According to r²SCAN+rVV10, Sc substituting for Mo in 2H-MoTe2 (P63/mmc) (1 in 8) (remark: doubtful: the moment doesn't fit the electron count, so bands are partly filled on this k-mesh) has a M_tot per cell of 2.874 μ_B and a highest spin magnetic moment among all atomic sites of 0.750 μ_B.
According to MS-PBEl, Te substituting for Cu in stannite Cu2CdSnS4 (I-42m) (1 in 8) (remark: doubtful: the moment doesn't fit the electron count, so bands are partly filled on this k-mesh) has a M_tot per cell of 0.655 μ_B and a highest spin magnetic moment among all atomic sites of 0.134 μ_B.
According to DFT (r2SCAN), C_Se in wurtzite MgSe (1 of 24 replaced) has a M_tot per cell of 2 μ_B.
According to DFT (r2SCAN), Re substituting for Sn in delta-AuSn (P63/mmc) (1 in 16) (remark: doubtful) has a M_tot per cell of 3.333 μ_B.
At the r²SCAN-L level, Sc substituting for Ni in ilmenite NiTiO3 (R-3) (12.5% Sc) (remark: not the ground state) shows a M_tot per cell of 13 μ_B and a highest spin magnetic moment among all atomic sites of 1.550 μ_B.
According to DFT (r2SCAN), N substituting for O (site 6 of 8) in Ga3AlSiO8 (Cm) (1 in 16) has a M_tot per cell of 1 μ_B and a highest spin magnetic moment among all atomic sites of 0.623 μ_B.
At the WC level, Ag_Ta in trirutile-type NiTa2O6 (Ag doping level: 25%) (remark: doubtful: the moment doesn't fit the electron count, so bands are partly filled on this k-mesh) shows a M_tot per cell of 1.198 μ_B and a highest spin magnetic moment among all atomic sites of 0.776 μ_B.
According to DFT (PBEsol), Ti_In in chalcopyrite AgInS2 (1 of 10 replaced) (remark: doubtful: the moment doesn't fit the electron count, so bands are partly filled on this k-mesh) has a M_tot per cell of 0.750 μ_B and a highest spin magnetic moment among all atomic sites of 0.501 μ_B.
At the RS-DDH level, a neutral Mg vacancy in MgZn2Te3 (Cmc21) (24-atom cell) (remark: doubtful) shows a M_tot per cell of 0.500 μ_B and a highest spin magnetic moment among all atomic sites of 0.177 μ_B.
At the r²SCAN+D3(BJ) level, Se substituting for Nb in B-Nb2O5 (C2/c) (1 in 8) shows a M_tot per cell of 1 μ_B and a highest spin magnetic moment among all atomic sites of 0.152 μ_B.
At the DFT (r2SCAN) level, neutral V_Cd in FrCdCl3 (francium cadmium chloride) (Pm-3m) (simulation box of 40 atoms) (remark: doubtful: the moment doesn't fit the electron count, so bands are partly filled on this k-mesh) shows a M_tot per cell of 0.750 μ_B and a highest spin magnetic moment among all atomic sites of 0.044 μ_B.
At the DFT (PBEsol) level, Mn_Ir (site 3 of 3) in W-Ir-Co compound WIr2Co (Amm2) (1 of 16 replaced) (remark: doubtful) shows a M_tot per cell of 2.515 μ_B.
According to EV93, Rb_Ba in BaCu3O4 (barium copper oxide) (Cmmm) (1 of 4 replaced) has a M_tot per cell of 2.996 μ_B and a highest spin magnetic moment among all atomic sites of 0.398 μ_B.
At the DFT (LDA) level, Rh_Ge in argutite (GeO2) (1 of 8 replaced) shows a M_tot per cell of 1 μ_B.
According to RS-DDH, Si substituting for Ga in ScGaAl2N4 (Cmmm) (1 in 4) (remark: doubtful) has a M_tot per cell of 0.250 μ_B and a highest spin magnetic moment among all atomic sites of 0.093 μ_B.
At the rVV10 level, Ca substituting for V (5-fold site) in V2O5 (P-1) (1 in 8) (remark: doubtful: the moment doesn't fit the electron count, so bands are partly filled on this k-mesh) shows a M_tot per cell of 1.899 μ_B and a highest spin magnetic moment among all atomic sites of 1.056 μ_B.
At the DFT (PBEsol) level, a neutral As vacancy (site 1 of 2) in B4PAs2Sb (R3m) (32-atom cell) shows a M_tot per cell of 1 μ_B.
At the DFT (r2SCAN) level, Ag_Mg in Cs-Sr-Mg-Bi compound Cs2SrMgBi2 (P-4m2) (1 of 4 replaced) shows a M_tot per cell of 1 μ_B and a highest spin magnetic moment among all atomic sites of 0.122 μ_B.
At the r²SCAN-L level, Nb substituting for Si in β-Si3N4 (P63/m) (8.33% Nb) shows a M_tot per cell of 1 μ_B.
At the DFT (PBEsol) level, V substituting for Si in thortveitite (Sc2Si2O7) (C2/m) (1 in 8) shows a M_tot per cell of 1 μ_B and a highest spin magnetic moment among all atomic sites of 0.739 μ_B.
At the DFT (r2SCAN) level, Zr substituting for Y (6-fold site) in Y3RuO7 (C2221) (1 in 12) (remark: not the ground state) shows a M_tot per cell of 11 μ_B and a highest spin magnetic moment among all atomic sites of 1.703 μ_B.
At the HISS level, a neutral S vacancy in Ba2Fe2OS2F2 (I4/mmm) (36-atom cell) shows a M_tot per cell of 30 μ_B and a highest spin magnetic moment among all atomic sites of 3.459 μ_B.
At the r²SCAN+rVV10 level, neutral Vac_O (4-fold site) in SrAlVO5 (strontium aluminum vanadium oxide) (C2/c) (simulation box of 32 atoms) shows a M_tot per cell of 2 μ_B and a highest spin magnetic moment among all atomic sites of 1.189 μ_B.
According to WC, Sc_Te in alpha-TeO2 (1 of 16 replaced) (remark: doubtful: the moment doesn't fit the electron count, so bands are partly filled on this k-mesh) has a M_tot per cell of 0.779 μ_B and a highest spin magnetic moment among all atomic sites of 0.044 μ_B.